DFT results

SnGeTe₄ (Cmc2₁, no. 36) / DFT-PBE / density of states within about 0.4 eV of the Fermi level: 0.424 states/eV per atom